Simulation summary

With DFT-LDA, we obtain for AlCuNi [P3m1] an average volume per atom of 11.6 Å³ per atom. With DFT (PBE), we obtain for WHfC [P3m1] an electronic density of states near the Fermi level (within about 0.2 eV) of 0.329 states/eV per atom and a Fermi-surface average of v$_F$ of 2.206 10⁵ m/s. With DFT (PBE), we obtain for Ni$_2$Hf [Fd$\bar{3}$m] (in the unit cell of HfW$_2$) a largest atomic spin magnetic moment of 0.000 Bohr magnetons. With DFT (PBEsol), we obtain for Sn$_5$Ba [P6/mmm] a ΔE$_f$ of -0.27 eV/atom. Calculations on ordered ZnS$_{0.5}$Se$_{0.5}$ [P3m1] with DFT (PBEsol) yield a bulk elastic modulus of 71 GPa. With DFT (PBE), we obtain for ordered AlP$_{0.75}$As$_{0.25}$ [P$\bar{4}$m2] (remark: without LO-TO splitting) a top zone-centre optical mode of 451 1/cm. With WC, we obtain for Na$_2$ClF [P4/mmm] (remark: doubtful: it includes the strain energy of another functional's geometry) a mixing energy relative to NaCl and NaF in the Fm$\bar{3}$m structure of 125.4 meV per atom. With DFT (PBEsol), we obtain for ZnSr$_2$N$_2$ [I4/mmm] a lowest optical phonon frequency at Γ (imaginary shown as negative) of 110.2 1/cm, an orientation-averaged phonon thermal conductivity at 300 K of 6.531 W m-1 K-1, a phonon thermal conductivity perpendicular to the c-axis at 300 K of 5.957 W m-1 K-1, a c-axis lattice thermal conductivity at 300 K of 7.677 W m-1 K-1 and an average lattice thermal conductivity of the isotopically pure crystal at 300 K of 6.685 W m-1 K-1.